Computed values

HSE predicts that Rb4BeAsP (space group #160) has a CBM effective mass of 0.29 m_e.
PBEsol+DMFT gives Y2CoPt (space group #123) a largest local d moment surviving at long times in the paramagnet of 0.733 Bohr magnetons, a highest instantaneous on-site magnetic moment of the d electrons of 1.587 Bohr magnetons and a quasiparticle mass enhancement of 2.337.
DFT-LDA gives HfSn2PtS8 (space group #156) a direction-averaged hole mass mh (harmonic mean) of 1.577 m_e and a median optical excitation energy of 4.024 eV.
SevenNet-l3i5 (machine-learned potential) gives Au7Zn2 (space group P-31m) a volume of 17.4 A^3/atom.
GGA-PBEsol gives SnHg2Zn3Te6 (space group #5) a unit-cell edge length a of 7.223 Å, a cell length b of 12.48 Å, a cell parameter along the c axis of 7.211 Å, a crystallographic density Dx of 8.043 g/cc, a mean distance to the closest neighbouring atom of 2.856 Å and a conventional unit-cell parameter β of 109.7 degrees.
r²SCAN+D3(BJ) predicts that C20Br14N4 (space group #2) (at 3 GPa) has a CBM effective mass of 1.50 m_e.
mBEEF gives Mn2PdAuSb2 (space group #115) a magnetization M of 1.51 μB per atom.
MS0 gives SnGeSSe (space group #59) a volume of 23.1 A^3/atom.
GLLB-SC gives wurtzite MgSe (space group P63mc) (-2.25% uniaxial strain along [11-20]) a CBM effective mass of 0.24 m_e.
AM05 predicts that rhombohedral perovskite LaCuO3 (+1% biaxial strain in the (0001) plane) has a density of states within about 0.2 eV of the Fermi energy of 0.289 states/eV per atom.
PET-OMat-S (machine-learned potential) gives AgCu2Sn4 (space group #166) a formation energy of 0.00 eV atom⁻¹.
DFT-LDA predicts that ZrTeSe2 (space group #6) (on the lattice of ZrTeS2) has a calculated Eg of 0.00 eV.